With HSE06, we obtain for O-site F (F_O) in monoclinic HfO₂ (charge 0, spin 1/2, on the O site with 3 Hf at a mean 2.08 Å, about C1 symmetry, nucleus: Hf with 7 O at 2.07 to 2.25 Å, 3.2 Å from the atom with the most spin) (remark: hardly checked against measurements for such a metal; the orbital term is left out, and may be large; the isotropic part lacks core polarization) a ¹⁷⁷Hf isotropic hyperfine parameter a_iso of -18.4 MHz and a ¹⁷⁷Hf anisotropic hyperfine parameter b (A∥ = a + 2b) of 5.67 MHz.